DFT results

| formula | method | remark | harmonic lattice specific heat C_V at 100 K [J/g·K] | harmonic lattice specific heat C_V at 150 K [J/g·K] | harmonic lattice specific heat C_V at 200 K [J/g·K] | harmonic lattice specific heat C_V at 250 K [J/g·K] | harmonic lattice specific heat C_V at 300 K [J/g·K] | harmonic lattice specific heat C_V at 400 K [J/g·K] |
|---|---|---|---|---|---|---|---|---|
| amorphous Ge0.08Sb0.24S0.68 | r2SCAN+rVV10 | a learned potential made the glass | 0.251 | 0.319 | 0.359 | 0.383 | 0.398 | 0.415 |